{"compound": "alpha-Al2O3", "system": "substitutional strontium on the aluminum site (SrAl), in the growth that favours it most, with chemical potentials relative to the elements of -5.92 eV for Sr and -6.62 eV for Al", "method": "r2SCAN with HSE06 band edges + a polaron self-interaction correction", "remark": "not converged with the cell's size; not checked against measurements", "energy of formation for net charge 0 with the electron chemical potential at the VBM [eV]": 5.86}
{"compound": "rhombohedral Bi2Te3", "space_group": "R-3m", "system": "C on Bi's site, in the growth that favours it most, with chemical potentials relative to the elements of 0 eV for C and -0.67 eV for Bi", "method": "r2SCAN+rVV10 with HSE06 band edges", "remark": "not checked against measurements", "energy of formation for net charge +3 with the electron chemical potential at the VBM [eV]": 4.21, "energy of formation for net charge +1 with the electron chemical potential at the VBM [eV]": 4.16, "energy of formation for net charge 0 with the electron chemical potential at the VBM [eV]": 4.13, "energy of formation for net charge -1 with the electron chemical potential at the VBM [eV]": 4.80, "formation energy ΔE_f with the Fermi level at the center of the bandgap [eV]": 4.13}
{"compound": "In3AlAs4", "space_group": "P-43m", "system": "interstitial Ta, an ordered alloy, in the growth that favours it most, with chemical potentials relative to the elements of -0.6 eV for Ta", "method": "r2SCAN+rVV10 with HSE06 band edges", "remark": "a lower state may be missing; an unsure finite-size correction; not checked against measurements", "energy of formation for net charge +5 with the electron chemical potential at the VBM [eV]": 2.15, "energy of formation for net charge +4 with the electron chemical potential at the VBM [eV]": 2.23}
{"compound": "Si2ON2", "space_group": "Cmc2_1", "system": "substitutional iridium on the silicon site (IrSi), in the growth that favours it most, with chemical potentials relative to the elements of -0.01 eV for Ir and -1.69 eV for Si", "method": "r2SCAN with HSE06 band edges", "remark": "not converged with the cell's size; an unsure finite-size correction; not checked against measurements", "energy of formation for net charge -3 with the electron chemical potential at the VBM [eV]": 19.65, "energy of formation for net charge -4 with the electron chemical potential at the VBM [eV]": 25.70}